Computed values

r²SCAN+rVV10 predicts that a (131) slab of monoclinic Sc$_{3}$AsTe$_{2}$ (space group #12) has a work function of 3.46 eV.
r²SCAN, from the optical spectrum gives cubic NpBi$_{3}$ (space group #221) a plasma energy of the free electrons of 5.70 eV.